Simulation summary

DFT-PBEsol run on MoMnFeGa in F-43m, Sn substituting for Ga, 1 in 8 finished: energy of substitution = 1.14 eV
r2SCAN+SOC run on GaIrY(0 0 1) slab in Pnma, No. 62, 15.4 Å slab finished: work function Φ = 2.92 eV
r2SCAN+D3(BJ) run on Ga6SSeTe4 in Cm, No. 8, 2D sheet, 1 layer thick finished: average nearest-neighbor distance = 2.482 angstrom, thickness d from the bottommost to the topmost atom = 5.513 angstrom, lattice parameter along the a axis = 3.965 angstrom, lattice constant b = 22.71 angstrom
DFT-PBEsol run on Ga2In3Se2Te3 in I4/mmm, No. 139 finished: mean density of states in a window of roughly ±0.2 eV centred on E_F = 0.406 states/eV per atom
DFT-r2SCAN run on Co2Ni3Si10 in I4/mmm, Sb substituting for Si (site 3 of 3), 10% Sb finished: lattice parameter along the a axis = 3.838 angstrom, unit cell dimension c = 27.68 angstrom, average bond length at the dopant site (4 nearest neighbors) = 2.529 angstrom, relative change in volume per atom = 7.193 %
DFT-HSE06 run on GeV5(1 0 0) slab in Cmmm, No. 65, 10.3 Å slab finished: calculated energy gap = 0.00 eV
DFT-r2SCAN run on Ba3NiO5 in I4/mcm, No. 140, F-for-O substitution (F_{O}) (next to 6 Ba), 1 out of 20 finished: mean density of states in a window of roughly ±0.4 eV centred on E_F = 0.363 states/eV per atom, near-E_F spin polarization = -59.41 %, total magnetic moment per cell = 15 μB, highest spin moment of any atom = 1.960 μB
r2SCAN+rVV10 run on K2NiF4-type distrontium ruthenate, Cl-for-O substitution (Cl_{O}) (next to 1 Ru), 1 out of 20 finished: mean density of states in a window of roughly ±0.4 eV centred on E_F = 0.463 states/eV per atom
BLYP run on CuNi2Ru in R3m, No. 160 finished: mean density of states in a window of roughly ±0.2 eV centred on E_F = 1.327 states/eV per atom, mean Fermi speed = 2.553 10⁵ m/s, near-E_F spin polarization = -16.65 %, highest spin moment of any atom = 0.371 μB
r2SCAN+SOC run on InLaPdPt(11-20) slab in R3m, No. 160, 4.6 Å slab finished: specific surface energy = 1.08 J m-2
DFT-HSE06 run on BeZnGe2N4 in Ama2 finished: volume per atom = 10.3 Å^3/atom
r2SCAN+rVV10 run on CoPt3(1 0 0) slab in I4/mmm, No. 139, 7.6 Å slab (remark: doubtful: it includes the strain energy of another functional's geometry) finished: specific surface energy = 2.43 J m-2
r2SCAN+rVV10 run on CoPt3Se8 in R-3m, No. 166, 2D sheet, 2L finished: work function Φ = 5.76 eV
DFT-HSE06 run on SnGeO3 in R-3 finished: calculated energy gap = 2.81 eV
DFT-PBEsol run on PbPdYb in P-62m, No. 189 (remark: doubtful: the average over energy may be far from the value at the Fermi level itself, and can even change the other way) finished: mean density of states in a window of roughly ±0.4 eV centred on E_F = 4.289 states/eV per atom
HSE12s run on In3PtSn2Y3(10-10) slab in P-62m, No. 189, 19.5 Å slab finished: calculated energy gap = 0.00 eV